{"compound": "AsCd2Na3O6", "space_group": "C2/m", "system": "As vacancy (V_As), in the growth that favours it most", "method": "r²SCAN with HSE06 band edges", "formation energy in the -5 charge state with the Fermi level at the valence band maximum [eV]": 15.75}